DFT results

In4SbAs3 [P-43m], neutral Sb vacancy, 32-atom cell
functional: B3LYP
total magnetization of the cell: 1 μ_B
maximum site-projected spin moment: 0.028 μ_B

Cu-Al compound Cu2Al5 [#2], (010) face, 11.3 Å slab
functional: DFT (PBE)
workfunction: 4.21 eV

AsITi [#156], sheet, number of layers: 1
functional: DFT (r2SCAN)
remark: doubtful: it includes the strain energy of another functional's geometry
formation enthalpy: -0.73 eV/atom

Ir-Ni-Cu compound IrNi2Cu [#47]
functional: DFT (PBE)
ν_H: 0.316
isotropic aggregate V_P: 5.054 km s⁻¹
transverse wave speed c_T in a polycrystalline solid: 2.621 km s⁻¹
Debye characteristic temperature from elastic data: 379.9 K

ordered GeS0.2Se0.4Te0.4 (010) surface [#8], 8.0 Å slab
functional: DFT (LDA)
electron affinity (EA): 4.22 eV

tetragonal barium tin tetrafluoride, sheet, 2 monolayers
functional: hybrid DFT (HSE06)
calculated band-gap energy: 4.38 eV

Cu2O [Pn-3m], (111) surface, 7.5 Å film
functional: DFT (PBEsol)
electron affinity (EA): 4.59 eV
lab value: Cu2O (cuprite, Pn-3m): electron affinity 3.1 eV (300 K, approximate value)

magnesium cadmium zinc oxide (MgCd3Zn2O6) [#156], neutral Cd antisite on the Mg site, 48-atom supercell, elemental reference states
functional: DFT (PBEsol)
energy of formation: 3.25 eV